* In8Pd6Li (space group R-3): Meep, on r2SCAN wire-grid polarizer extinction ratio at 365 nm 22.3 dB, wire-grid transmission for the passed polarisation at 365 nm 66 %
* Cu2TiAl (space group Fm-3m): Meep, on r2SCAN wire-grid polarizer extinction ratio at 365 nm 28.9 dB, wire-grid transmission for the passed polarisation at 365 nm 65 %
* V4Zn3AgO12 (space group R-3), gap: own, wavelength: 365, period: 100, width: 30, height: 150: Meep, on r2SCAN+U wire-grid polarizer extinction ratio at 365 nm 15.7 dB, wire-grid transmission for the passed polarisation at 365 nm 70 %
* AlFeY (space group P-62m): Meep, on r2SCAN wire-grid polarizer extinction ratio at 365 nm 26.4 dB, wire-grid transmission for the passed polarisation at 365 nm 67 %
* AgSrGe2 (space group Cmcm): Meep, on r2SCAN wire-grid polarizer extinction ratio at 365 nm 25.3 dB, wire-grid transmission for the passed polarisation at 365 nm 65 %
* HfSe (space group P-6m2): Meep, on r2SCAN+rVV10 wire-grid polarizer extinction ratio at 365 nm 27.8 dB, wire-grid transmission for the passed polarisation at 365 nm 65 %
* Al2MnSi (space group P4_2/mnm), gap: own, wavelength: 365, period: 100, width: 30, height: 75: Meep, on r2SCAN wire-grid polarizer extinction ratio at 365 nm 21.9 dB, wire-grid transmission for the passed polarisation at 365 nm 78 %
* Ti4Fe2As3 (space group Amm2): Meep, on r2SCAN wire-grid polarizer extinction ratio at 365 nm 25.7 dB, wire-grid transmission for the passed polarisation at 365 nm 65 %
* SmSbTe (space group P4/nmm): Meep, on r2SCAN wire-grid polarizer extinction ratio at 365 nm 30.1 dB, wire-grid transmission for the passed polarisation at 365 nm 65 %
* Nb4GaC2 (space group P63/mmc): Meep, on r2SCAN wire-grid polarizer extinction ratio at 365 nm 34.1 dB, wire-grid transmission for the passed polarisation at 365 nm 64 %
* TiHfCN (space group R3m): Meep, on r2SCAN wire-grid polarizer extinction ratio at 365 nm 24.1 dB, wire-grid transmission for the passed polarisation at 365 nm 67 %
* tin ditelluride (space group R-3m): Meep, on r2SCAN wire-grid polarizer extinction ratio at 365 nm 40.0 dB, wire-grid transmission for the passed polarisation at 365 nm 63 %
* Ni5K2Si4 (space group C2/m): Meep, on r2SCAN wire-grid polarizer extinction ratio at 365 nm 15.7 dB, wire-grid transmission for the passed polarisation at 365 nm 62 %
* Mn3Pt7 (space group C2/m): Meep, on r2SCAN wire-grid polarizer extinction ratio at 365 nm 31.7 dB, wire-grid transmission for the passed polarisation at 365 nm 69 %
* FeCuNa2O4 (space group P2/m): Meep, on r2SCAN+U with the gap of HSE06 wire-grid polarizer extinction ratio at 365 nm 13.1 dB, wire-grid transmission for the passed polarisation at 365 nm 69 %
* Cr2ScBiO8 (space group F222): Meep, on r2SCAN+U with the gap of HSE06 wire-grid polarizer extinction ratio at 365 nm 3.2 dB, wire-grid transmission for the passed polarisation at 365 nm 89 %
* FeBi2O6 (space group P312): Meep, on r2SCAN+U wire-grid polarizer extinction ratio at 365 nm 13.1 dB, wire-grid transmission for the passed polarisation at 365 nm 72 %
* SrPd4Sb2 (space group P42/mnm): Meep, on r2SCAN wire-grid polarizer extinction ratio at 365 nm 16.4 dB, wire-grid transmission for the passed polarisation at 365 nm 62 %
* Pt7Mn (space group Fm-3m): Meep, on r2SCAN wire-grid polarizer extinction ratio at 365 nm 27.2 dB, wire-grid transmission for the passed polarisation at 365 nm 69 %
* GaTm3N (space group Pm-3m): Meep, on r2SCAN wire-grid polarizer extinction ratio at 365 nm 25.0 dB, wire-grid transmission for the passed polarisation at 365 nm 66 %
* Fe2NdGe2 (space group I4/mmm): Meep, on r2SCAN wire-grid polarizer extinction ratio at 365 nm 25.9 dB, wire-grid transmission for the passed polarisation at 365 nm 66 %
* Sc7Ge2Te2 (space group Imm2): Meep, on r2SCAN+rVV10 wire-grid polarizer extinction ratio at 365 nm 21.6 dB, wire-grid transmission for the passed polarisation at 365 nm 66 %
* Nb3Ba2KO9 (space group P-3m1): Meep, on r2SCAN wire-grid polarizer extinction ratio at 365 nm 0.4 dB, wire-grid transmission for the passed polarisation at 365 nm 95 %
* Heusler SnHfCo2 (space group Fm-3m), gap: HSE06, wavelength: 365, period: 100, width: 30, height: 180: Meep, on r2SCAN wire-grid polarizer extinction ratio at 365 nm 60.0 dB, wire-grid transmission for the passed polarisation at 365 nm 53 %